DFT results

the gas-phase dissociative ionization e⁻ + Mo(NCMe) → Mo⁺ + MeCN + 2 e⁻, NCMe: acetonitrile; CCSD(T)//ωB97X-D3(BJ) (remark: not checked against measurements); 0 K thermochemical limit for the reaction 7.69 eV
gas-phase dissociative ionization e⁻ + BMe2(NH2) → BMe2 + NH2⁺ + 2 e⁻; r2SCAN-D4//ωB97X-D3(BJ) (remark: not checked against measurements); 0 K thermochemical limit for the reaction 16.57 eV
gas-phase dissociative electron attachment e⁻ + Zr(OMe)3(SMe) → Zr(OMe)2(SMe) + OCH3⁻; ωB97M-V//ωB97X-D3(BJ) (remark: not checked against measurements); 0 K thermochemical limit for the reaction 3.42 eV
gas-phase dissociative electron attachment e⁻ + Sc(vinyl)Cl2 → Sc(vinyl)Cl + Cl⁻; CCSD(T)//ωB97X-D3(BJ) (remark: not checked against measurements); 0 K thermochemical limit for the reaction 1.85 eV
electron-induced dipolar dissociation (DD) of an isolated Al(NCO) molecule into Al⁺ and [NCO]⁻; ωB97M-V//ωB97X-D3(BJ) (remark: not checked against measurements); 0 K thermochemical limit for the reaction 7.52 eV
gas-phase dissociative electron attachment e⁻ + Si(nBu)Cl3 → SiCl3 + nBu⁻; ωB97M-V//ωB97X-D3(BJ) (remark: not checked against measurements); 0 K thermochemical limit for the reaction 4.01 eV
dissociative electron ionisation of an isolated SnCl molecule into Sn⁺, neutral Cl and 2 outgoing electrons; ωB97M-V//ωB97X-D3(BJ) (remark: not checked against measurements); 0 K thermochemical limit for the reaction 10.92 eV
dissociative electron attachment to gas-phase GeF4(PH3) yielding F⁻ and GeF3(PH3); PBE0-D3(BJ)//ωB97X-D3(BJ) (remark: not checked against measurements); 0 K thermochemical limit for the reaction 1.66 eV